DFT results

formula & space group & system & method & remark & result \\
\hline
L21 Cu$_{2}$MnAl & - & - & GGA-PBEsol & - & electron phonon coupling lambda (carriers by spin, minority) 0.21; transport electron phonon coupling (carriers by spin, minority) 0.24 \\
Au1 Dy1 Ge1 & P6$_{3}$mc & electron carriers & r²SCAN + SOC & The undoped crystal's own electrons and holes change the coefficient by 10 μV/K or more up to 10²¹ per cm³ at 300 K, up to 10²¹ at 600 K and up to 10²¹ at 900 K, and the second set's often at heavier doping and lower temperature too. Those values hang on the overlap, and on giving electrons and holes the same relaxation time. r2SCAN can close a real gap. In the DFT code and without spin-orbit coupling, HSE06 gives these bands no gap & Seebeck coefficient at 900 K (doping 1e+18 per cm³) -17 μV/K; Seebeck coefficient at 900 K (doping 1e+19 per cm³) -18 μV/K; Seebeck coefficient at 900 K (doping 1e+20 per cm³) -28 μV/K; Seebeck coefficient at 900 K (doping 1e+21 per cm³) -85 μV/K \\
CaZn3(CO3)4 & R32 & holes & r²SCAN + SOC & - & highest power factor over relaxation time (300 K) 11 ×10¹⁰ W/(m K² s); highest power factor over relaxation time (600 K) 21 ×10¹⁰ W/(m K² s); highest power factor over relaxation time (900 K) 28 ×10¹⁰ W/(m K² s) \\
B1 N1 & P6$_{3}$/mmc & free holes & r²SCAN + SOC & - & highest power factor over relaxation time (300 K) 8.7 ×10¹⁰ W/(m K² s); highest power factor over relaxation time (600 K) 25 ×10¹⁰ W/(m K² s); highest power factor over relaxation time (900 K) 47 ×10¹⁰ W/(m K² s) \\
TaTe4 & P4/mcc & - & HSE06 + SOC & - & undoped carriers of each sign (300 K) 1.2e+21 per cm³; undoped carriers of each sign (600 K) 1.2e+21 per cm³; undoped carriers of each sign (900 K) 1.3e+21 per cm³ \\
O1-NiO2 & P-3m1 & - & HSE06 & - & electronic permittivity 8.97; refractive index 3.00; birefringence 1.569; reflectance below the gap 0.249; electronic polarisability 5.01 Å³ per formula unit \\
Mn2 O6 Sn1 Ti1 & R3 & - & r²SCAN+U and HSE06 & - & static permittivity 23 \\
MgNiO3 & R-3 & - & r²SCAN+U + SOC & - & undoped Seebeck coefficient (900 K) 65 μV/K \\
Hg1 S2 Zn1 & Pmn2$_{1}$ & - & r²SCAN & - & highest polar longitudinal frequency 326 cm-1 \\
Ba1 Br1 H1 O1 & Pnma & - & r²SCAN & - & nearest neighbours (O–H) 0.96 Å; nearest neighbours (Ba–O) 2.61 Å; nearest neighbours (H–Br) 2.93 Å \\
Ca2 O7 Ta2 & Fd$\bar{3}$m & - & r²SCAN & - & mean phonon frequency (Ca) 181 cm-1; mean phonon frequency (Ta) 175 cm-1; mean phonon frequency (O) 433 cm-1 \\
Ba3 O6 Se1 & R$\bar{3}$ & - & r²SCAN & - & vibrational free energy (50 K) 54 meV/atom; vibrational free energy (100 K) 51 meV/atom; vibrational free energy (200 K) 36 meV/atom; vibrational free energy (298 K) 12 meV/atom; vibrational free energy (600 K) -97 meV/atom; vibrational free energy (1000 K) -300 meV/atom \\